At the DFT (PBEsol) level, a ZrTiO4(001) slab (P21, No. 4) (10.1 Å film) shows an electron affinity of 1.65 eV.
At the DFT (PBE) level, a (100) film of SiO2 (about 13 Å thick) shows an electron affinity of 3.96 eV.
According to DFT (PBE), V_Se× (site 3 of 3) in a sheet of WSSe (27-atom cell) (remark: doubtful) has an electron affinity of 4.35 eV.
At the optB86b-vdW level, the (010) surface of MgZnO2 (Pmc21) (5.6 Å film) shows an electron affinity of 3.53 eV.
At the DFT (PBEsol) level, an AgCuS(100) slab (Cmcm, No. 63) (7.8 Å film) shows an electron affinity of 4.11 eV.
At the DFT (r2SCAN) level, a sheet of ZrS2 shows an electron affinity of 5.25 eV.
At the optB86b-vdW level, an alpha-quartz GeO2(0001) slab (9.6 Å film) shows an electron affinity of 5.17 eV.
According to DFT (LDA), a sheet of Sb4Se3Te3 (Cm) (2 layers) (remark: doubtful) has an electron affinity of 5.20 eV.